{"formula": "OsReO₆", "sg": "P4/mmm", "xc": "DFT (PBEsol)", "net magnetic moment μ [μB/atom]": 0.00}
{"formula": "Ca₆P₃N", "sg": "R3", "xc": "r2SCAN meta-GGA", "net magnetic moment μ [μB/atom]": 0.00}
{"formula": "YInTeSe", "sg": "R3m", "xc": "r²SCAN+rVV10", "net magnetic moment μ [μB/atom]": 0.00}
{"formula": "MgNiZnSn", "sg": "F-43m", "xc": "r2SCAN meta-GGA", "net magnetic moment μ [μB/atom]": 0.00}
{"formula": "Ba2AuO3", "sg": "C2/m", "xc": "r2SCAN meta-GGA", "net magnetic moment μ [μB/atom]": 0.00}
{"formula": "MgAl₂S₄", "sg": "I-4", "xc": "r²SCAN+rVV10", "net magnetic moment μ [μB/atom]": 0.00}
{"formula": "Zr₃CTe", "sg": "Cmcm", "xc": "DFT (PBEsol)", "net magnetic moment μ [μB/atom]": 0.00}
{"formula": "SnI₂Cl₆", "sg": "P-1", "xc": "optB86b-vdW", "net magnetic moment μ [μB/atom]": 0.00}
{"formula": "Na₆Li₂Hg", "sg": "P4mm", "xc": "r2SCAN meta-GGA", "net magnetic moment μ [μB/atom]": 0.00}
{"formula": "SnCl₂F₂", "sg": "P2/c", "xc": "rev-vdW-DF2", "net magnetic moment μ [μB/atom]": 0.00}
{"formula": "CaSiN₂", "sg": "I-42d", "xc": "DFT (PBEsol)", "net magnetic moment μ [μB/atom]": 0.00}
{"formula": "RhTaO₄", "sg": "I4₁md", "xc": "r2SCAN meta-GGA", "net magnetic moment μ [μB/atom]": 0.00}
{"formula": "NaCuTe", "sg": "P-6m2", "xc": "r²SCAN+rVV10", "net magnetic moment μ [μB/atom]": 0.00}
{"formula": "Ga₂Te₁₁(NH₂)₂", "sg": "P1", "xc": "HSE06+D3", "net magnetic moment μ [μB/atom]": 0.00}
{"formula": "La₃RuI₃", "sg": "P2₁/m", "xc": "HSE06+D3", "net magnetic moment μ [μB/atom]": 0.00}
{"formula": "Cs3NaTiO4", "sg": "Pnma", "xc": "r2SCAN meta-GGA", "net magnetic moment μ [μB/atom]": 0.00}
{"formula": "Rb₂Ba₂CeO₅", "sg": "C2", "xc": "r2SCAN meta-GGA", "net magnetic moment μ [μB/atom]": 0.00}
{"formula": "Zr2GeSiTe2", "sg": "P-4m2", "xc": "r²SCAN+rVV10", "net magnetic moment μ [μB/atom]": 0.00}
{"formula": "Li2CuAl", "sg": "F-43m", "xc": "r2SCAN meta-GGA", "net magnetic moment μ [μB/atom]": 0.00}
{"formula": "Na₄Sn₃F₁₀", "sg": "C2/c", "xc": "r2SCAN meta-GGA", "net magnetic moment μ [μB/atom]": 0.00}
{"formula": "YSn₄As₅", "sg": "I4/m", "xc": "r2SCAN meta-GGA", "net magnetic moment μ [μB/atom]": 0.00}
{"formula": "CuTi2N3", "sg": "R-3m", "xc": "r2SCAN meta-GGA", "net magnetic moment μ [μB/atom]": 0.00}
{"formula": "CuIn₂", "sg": "P4/mmm", "xc": "r2SCAN meta-GGA", "net magnetic moment μ [μB/atom]": 0.00}
{"formula": "TiSiTe", "sg": "P4/nmm", "xc": "r2SCAN meta-GGA", "net magnetic moment μ [μB/atom]": 0.00}